r2SCAN+D4 gives Ga2TeSe [P-6m2] a hole effective mass (harmonic mean over directions) of 0.235 m₀, a modulus of rigidity (Hill average) of 17.18 GPa, a Young's modulus (Voigt–Reuss–Hill average) of 42.61 GPa, an elastic modulus C11 of 89.22 GPa, an elastic modulus C12 of 22.44 GPa and an elastic modulus C13 of 8.39 GPa.

PBE+D3(BJ) predicts that In3AlGa2N6 [P31m] has a hole effective mass (harmonic mean over directions) of 0.274 m₀.

AM05 gives Tl2InSbS4 [No. 121] a hole effective mass (harmonic mean over directions) of 0.507 m₀.

PBE+D3(BJ) gives a 2D sheet of ordered In0.5Ga0.5Se0.5Te0.5 [No. 160] (2 monolayers) a hole effective mass (harmonic mean over directions) of 0.225 m₀.

DFT-PBEsol predicts that ordered Al0.25In1.75O3 [No. 1] (remark: doubtful) has a hole effective mass (harmonic mean over directions) of 2.535 m₀.

DFT (LDA) predicts that InGaSSe [R3m] has a hole effective mass (harmonic mean over directions) of 0.199 m₀, a modulus of rigidity (Hill average) of 19.82 GPa, a Young's modulus (Voigt–Reuss–Hill average) of 49.59 GPa, an elastic modulus C11 of 92.57 GPa and an elastic modulus C12 of 28.11 GPa.

DFT-PBEsol predicts that Al5InP3As3 [No. 8] has a hole effective mass (harmonic mean over directions) of 0.244 m₀, a modulus of rigidity (Hill average) of 39.89 GPa and a Young's modulus (Voigt–Reuss–Hill average) of 101.8 GPa.

r2SCAN+rVV10 gives a sheet of 2H-SnS2 [P-3m1] (1 layer) a hole effective mass (harmonic mean over directions) of 0.452 m₀.

DFT-PBEsol gives In3Al2GaN6 [P31m] a hole effective mass (harmonic mean over directions) of 0.339 m₀, a modulus of rigidity (Hill average) of 73.90 GPa, a Young's modulus (Voigt–Reuss–Hill average) of 192.0 GPa, a highest Γ-point phonon frequency of the simulation cell of 698.2 1/cm, a formation energy referenced to the P3m1 phases of InGaN2 and InAlN2 of -0.794 meV/atom and an isotropic Poisson ratio (VRH) of 0.299.

DFT-PBE predicts that SnSi2Ge3 [No. 44] (remark: doubtful: the gap is so narrow that the bands may be inverted) has a hole effective mass (harmonic mean over directions) of 0.086 m₀.

DFT-PBEsol gives ordered YInAl1.5Ga0.5O6 [No. 146] a hole effective mass (harmonic mean over directions) of 1.715 m₀ and a formation energy referenced to the R3 phases of YInGa2O6 and YInAl2O6 of -0.546 meV/atom.

LDA+U predicts that SrPbHfTiO6 [Pmmm] has a hole effective mass (harmonic mean over directions) of 0.481 m₀ and a highest Γ-point phonon frequency of the simulation cell of 838.2 1/cm.

PBEsol+U predicts that MgAl2Se4 spinel has a hole effective mass (harmonic mean over directions) of 0.618 m₀.

rev-vdW-DF2 predicts that a sheet of In4Te2SeS [Cm] (2 layers) has a hole effective mass (harmonic mean over directions) of 0.258 m₀.

DFT-r2SCAN gives KLiTaNbO6 [C2] (remark: doubtful) a hole effective mass (harmonic mean over directions) of 1.709 m₀.

RPBE predicts that zinc silicon nitride [No. 156] has a hole effective mass (harmonic mean over directions) of 0.623 m₀.

DFT-r2SCAN predicts that RbAgIn2Br8 [No. 2] (remark: doubtful) has a hole effective mass (harmonic mean over directions) of 1.766 m₀.

rSCAN predicts that ordered Cs0.25K0.75F [No. 221] (remark: doubtful) has a hole effective mass (harmonic mean over directions) of 1.365 m₀.

DFT-PBEsol gives Cs2NaGaCl6 [No. 166] a hole effective mass (harmonic mean over directions) of 1.975 m₀.

PBE+D3(BJ) gives a 2D sheet of rhombohedral antimony triiodide (2 monolayers) (remark: doubtful) a hole effective mass (harmonic mean over directions) of 1.906 m₀.

DFT-PBE gives a sheet of 2H-WTe2 [P63/mmc] (2 layers) a hole effective mass (harmonic mean over directions) of 0.416 m₀.

DFT-PBE predicts that ordered K0.5Rb0.5Mg2AsS [No. 21] (remark: doubtful) has a hole effective mass (harmonic mean over directions) of 1.609 m₀.

LDA+SOC gives MgSnPbBr6 [No. 149] a hole effective mass (harmonic mean over directions) of 0.516 m₀.

DFT-PBE predicts that ordered In0.5AlGa0.5O3 [No. 8] (remark: doubtful) has a hole effective mass (harmonic mean over directions) of 3.599 m₀.